a free-standing (112) film of 8 cation layers cut from tetragonal (P42/nmc) HfO2 (indexed on a 3.6 × 3.6 × 5.2 Å cell, at -1.5% biaxial strain, bare) was studied in one-shot HSE06 on r2SCAN+rVV10 orbitals and geometries (remark: not checked against measurements; it may have no barrier to the lower form; only metastable; the k-mesh can miss a band edge), where its ionisation potential averaged over the two faces equals 6.96 eV, its average electron affinity (EA) of the top and bottom surfaces equals 1.77 eV and its computed band gap E_g (counting any surface states) equals 5.18 eV. a (001)-oriented freestanding β-Ga2O3 (C2/m) film 5 cation layers thick (Miller indices referred to a 12.2 × 3.0 × 5.8 Å cell, clean surface) was studied in r2SCAN+rVV10 (remark: the same calculation in HSE06 missed its lab check; the k-mesh can miss a band edge), where its bulk-based ionization potential (IP) of the surface with higher E_vac equals 8.59 eV and its ionisation potential from the bulk valence band maximum at the lower-vacuum-level face equals 8.44 eV. Within HSE06 on r2SCAN+rVV10 geometries, a free-standing (111) film of 2 cation layers cut from polar orthorhombic (Pca21) Hf0.5Zr0.5O2 (polar axis c, Hf and Zr in alternate planes, with 1 × (OH⁻ added on the positive face and H⁺ added on the negative face) per 45 Å² cell) (remark: not checked against measurements; sensitive to the arrangement of H; the k-mesh can miss a band edge) is found to have an ionization energy at the positive polar face of 7.33 eV, a VBM depth below the vacuum level of the negative polar face of 6.92 eV, a depth of the conduction band minimum below the vacuum level of the positive polar face of 2.14 eV, an electron affinity of the negative polar surface of 1.72 eV and a computed band gap E_g (counting any surface states) of 5.19 eV. Within one-shot HSE06 on r2SCAN+rVV10 orbitals and geometries, a free-standing (100) film of 4 cation layers cut from rutile (P42/mnm) SnO2 (bare) (remark: not checked against measurements; the k-mesh can miss a band edge) is found to have an ionisation potential averaged over the two faces of 9.20 eV. Within r2SCAN+rVV10, an unsupported 6-cation-layer slab model of the rutile (P42/mnm) GeO2 (110) surface (bare surfaces) (remark: not checked against measurements; the k-mesh can miss a band edge) is found to have an ionisation potential averaged over the two faces of 8.21 eV, an average electron affinity (EA) of the top and bottom surfaces of 6.05 eV and a computed band gap E_g (counting any surface states) of 2.16 eV. Within one-shot HSE06 on r2SCAN+rVV10 orbitals and geometries, an unsupported 5-cation-layer ZrO2 (110) slab cleaved from the tetragonal P42/nmc phase (indices based on a 3.6 × 3.6 × 5.2 Å unit cell, bare surfaces, symmetry preserved) (remark: this method missed its lab check; keeps its phase only while its symmetry is held; the k-mesh can miss a band edge) is found to have an ionization energy (IE) from the bulk VBM to the mean vacuum level of the two faces of 8.81 eV. Within r2SCAN+rVV10, an unsupported 6-cation-layer slab model of the rutile (P42/mnm) TiO2 (100) surface ((2×2) cell, 1 NH3(ads)/54 Å² on each side) (remark: the same calculation in HSE06 missed its lab check; sensitive to the arrangement of H; the k-mesh can miss a band edge) is found to have an ionization energy (IE) from the bulk VBM to the mean vacuum level of the two faces of 6.47 eV. a vacuum-separated ZrO2 (-111) slab containing 6 cation layers and constructed from the monoclinic structure (space group P21/c) (2 substitutional Gd (Zr site, central layers) and 1 V_O per 44 Å² supercell, clean slab) was studied in r2SCAN+rVV10 (remark: not checked against measurements; the k-mesh can miss a band edge; 4f levels left out), where its ionization potential (IP) at the face with the higher vacuum level equals 6.86 eV, its IE (lower-E_vac face) equals 6.40 eV, its electron affinity (E_vac − E_C), higher-E_vac face equals 3.31 eV, its χ (surface with lower E_vac) equals 2.85 eV and its computed band gap E_g (counting any surface states) equals 3.55 eV.